{"formula": "Ni4PtGe3", "sg": "Pm", "xc": "PET-OMat-S (machine-learned potential)", "Hill shear modulus [GPa]": 23.01, "VRH Young's modulus [GPa]": 65.41}
{"formula": "tetragonal intermetallic La2AgAl", "sg": "P4/mmm", "case": "P = 6 GPa", "xc": "r2SCAN meta-GGA", "remark": "doubtful: the average over energy may be far from the value at the Fermi level itself, and can even change the other way", "DOS near EF (about ±0.2 eV) [states/eV per atom]": 0.750}
{"formula": "orthorhombic Nb1 O6 Pb2 Sb1", "sg": "Amm2", "xc": "GGA-PBE", "hole eff. mass (directional harmonic avg.) [m_0]": 0.407}
{"formula": "rhombohedral copper nickel titanium sulfide Cu2NiTi3S8", "sg": "R-3m", "case": "ε_biax = +1.6% in the (0001) plane, all other strains zero", "xc": "GGA-PBE", "avg. NN distance rNN [Å]": 2.339, "shortest Ti nearest-neighbour distance [Å]": 2.452, "maximum distance from Ti to its first-shell neighbors [Å]": 2.474}